Task: estimate the HLE17 result for a sheet of CrClBr2 (C2/m) (1 layer).
Answer: theoretical band gap E_g 1.6 eV

Task: estimate the HSE06 result for a (001)-oriented film of ErTiGe (t ≈ 8 Å, outermost Er atoms replaced with Y).
Answer: theoretical band gap E_g 0.0 eV

Task: estimate the GW (G0W0@r2SCAN) result for Ba4SiGe (No. 166).
Answer: theoretical band gap E_g 0.3 eV

Q: What does HISS give for a (100)-oriented film of YMnSiN (thickness ≈ 7 Å, indices referred to the ordered cell)?
A: The theoretical band gap E_g is 0.0 eV.

Q: What does HISS give for CaAg2Al2 (No. 129)?
A: The theoretical band gap E_g is 0.0 eV.

Q: What does HSE06 give for Ge3N4 (No. 220)?
A: The theoretical band gap E_g is 3.6 eV.

Task: estimate the LDA result for InAl2N3 (No. 9).
Answer: theoretical band gap E_g 2.1 eV

Task: estimate the MVS result for the (110) surface plane of CrPd4 (No. 87) (8.6 Å thick film) (remark: not the ground state).
Answer: theoretical band gap E_g 0.0 eV

Task: estimate the HSE06 result for a (100)-oriented film of ScTe4 (t ≈ 13 Å, outermost Te atoms replaced with S).
Answer: theoretical band gap E_g 0.0 eV

Task: estimate the HSE06 result for the (010) surface plane of Hf3BSe3 (No. 11) (3.6 Å thick film).
Answer: theoretical band gap E_g 0.2 eV

Task: estimate the r2SCAN+D4+SOC result for the (001) surface plane of BaCuBSe3 (No. 12) (21.2 Å thick film).
Answer: theoretical band gap E_g 1.2 eV

Q: What does HSE06+D3 give for Bi2S2Se (No. 166)?
A: The theoretical band gap E_g is 1.5 eV.

Q: What does PBEsol+DMFT give for HMnCl3 (No. 2) (remark: not the ground state)?
A: The theoretical band gap E_g is 5.4 eV.

Task: estimate the HSE03+SOC result for CaZrN2 (No. 74).
Answer: theoretical band gap E_g 0.0 eV

Task: estimate the r2SCAN+rVV10 result for a two-dimensional structure of TiCl2 (No. 160) (4-layer slab).
Answer: theoretical band gap E_g 0.9 eV

Experiment gives SrFe2P2 (I4/mmm) a band gap of 0 eV (a metal, no gap).
Q: What does PBEsol give for SrFe2P2 (I4/mmm)?
A: The theoretical band gap E_g is 0.0 eV.

Task: estimate the MGGAC result for Ba2TaO4 (No. 139).
Answer: theoretical band gap E_g 0.0 eV

Task: estimate the HSE06 result for CrAu8Ag2 (No. 2) (remark: not the ground state).
Answer: theoretical band gap E_g 0.0 eV

Task: estimate the HSE06 result for the (100) surface plane of MgAuZn2 (No. 119) (12.2 Å thick film).
Answer: theoretical band gap E_g 0.0 eV

Q: What does HSE06 give for the (100) surface plane of Ag2B2SSe3 (No. 5) (9.0 Å thick film)?
A: The theoretical band gap E_g is 2.6 eV.

Q: What does PBEsol+DMFT give for Fe3As (Pm-3m)?
A: The theoretical band gap E_g is 0.0 eV.

Task: estimate the HSE06 result for the (001) surface plane of Pd5Ag2 (No. 15) (10.7 Å thick film).
Answer: theoretical band gap E_g 0.0 eV

Task: estimate the r2SCAN result for the (11-20) surface plane of In3Ga2As4Sb (No. 160) (4.2 Å thick film).
Answer: theoretical band gap E_g 1.7 eV

Q: What does MS1 give for Ag4In4Se3S5 (P1)?
A: The theoretical band gap E_g is 0.7 eV.